Crystal & Symmetry & System & Theory & Remark & Result \\
\hline
VHf3S4Te4 & P3m1 & - & HSE & - & computed band-gap energy 0.00 eV \\
LaLiCu$_{2}$Ni$_{2}$ & P-3m1 & +1% biaxial strain in the (10-10) plane & N12 & - & density of states N(E) averaged over approximately E$_{F}$ ± 0.2 eV 0.493 states/eV per atom; strain energy 0.898 meV per atom; average in-plane normal stress (+ tensile, − compressive) 0.959 GPa \\
Li$_{4}$CoSn$_{2}$S$_{7}$ & C2 & - & HSE & - & E$_{form}$ -1.01 eV atom⁻¹ \\
Pb$_{3}$BeS$_{4}$ & P4/mmm & - & r²SCAN & - & mass density 6.352 g cm⁻³; mean distance to the closest neighbouring atom 2.486 angstrom; lattice parameter a 4.124 angstrom; c-axis length 11.66 angstrom; average distance from the Be site to its 6 nearest neighbors 2.646 angstrom \\
Cr$_{6}$NiPt & Pm-3 & - & r²SCAN & - & V/N 11.9 A^3/atom \\
La$_{4}$NiPt$_{3}$Sn$_{2}$ & Cm & - & GGA-PBEsol & - & V/N 23.8 A^3/atom \\
Ni$_{4}$Cu$_{5}$ & I4/mmm & - & HSE & doubtful & V/N 11.8 A^3/atom \\
FeCo$_{4}$Pd$_{8}$ & C2/m & at 8 GPa & r²SCAN & - & near-E$_{F}$ spin polarization -62.17 %; largest single-site spin moment (m$_{max}$) 3.359 μ_B \\
Ba$_{6}$NiAu & P-31c & - & r²SCAN & - & bulk modulus B$_{0}$ 13 GPa \\
TeSe$_{3}$O & P1 & - & GGA-PBEsol & - & V/N 23.9 A^3/atom \\
Co$_{3}$Al$_{2}$ & P4/mmm & - & GGA-PBEsol & doubtful & density of states N(E) averaged over approximately E$_{F}$ ± 0.2 eV 0.678 states/eV per atom; near-E$_{F}$ spin polarization -28.65 % \\
Fe$_{5}$Sn & P-3m1 & - & LDA & - & V/N 11.9 A^3/atom \\
Xe & Im-3m & +1.2% shear strain between [001] and [110] & LDA & - & conduction-band effective mass 0.33 m_e \\
TiTa2VS8 & P2/m & on the lattice of HfTa2VS8 & r2SCAN+rVV10 & - & density of states N(E) averaged over approximately E$_{F}$ ± 0.4 eV 0.436 states/eV per atom; near-E$_{F}$ spin polarization 33.88 %; largest single-site spin moment (m$_{max}$) 1.665 μ_B \\
KTlO & C2/m & +1.6% uniaxial strain along [100], other dimensions held & vdW-DF & - & conduction-band effective mass 0.42 m_e \\
LaCr$_{4}$Se$_{8}$ & R-3m & spins alternating (10-10) planes & LAK & - & computed band-gap energy 0.00 eV \\
Zr$_{4}$V$_{4}$SiGe$_{3}$ & Pm & - & GGA-PBEsol & - & Θ$_{D}$ (elastic) 476.3 K \\
In$_{2}$ScPd$_{3}$ & P4/mmm & - & HSE & - & computed band-gap energy 0.00 eV \\
BaPb2 & P-3m1 & - & PBEsol+D3(BJ) & - & E$_{form}$ -0.51 eV atom⁻¹ \\
Ca$_{2}$AuC & Cmcm & - & r²SCAN & - & V/N 21.1 A^3/atom \\
TaW2Mo8 & C2/m & - & r2SCAN+rVV10 & - & density of states N(E) averaged over approximately E$_{F}$ ± 0.4 eV 0.495 states/eV per atom \\
InMnGaCl$_{6}$ & P312 & spins alternating (10-10) planes & HSE & - & largest single-site spin moment (m$_{max}$) 4.549 μ_B \\
Hg$_{3}$Zn$_{2}$Te$_{5}$ & R3m & - & r²SCAN & - & mass density 6.959 g cm⁻³; mean distance to the closest neighbouring atom 2.739 angstrom; lattice parameter a 4.515 angstrom; c-axis length 55.58 angstrom; average distance from the Te site to its 4 nearest neighbors 2.772 angstrom \\
tetragonal β-Bi$_{2}$O$_{3}$ & - & -0.5% biaxial strain in the (001) plane & SCAN & doubtful & harmonic mean of the directional hole effective masses 2.534 m_e \\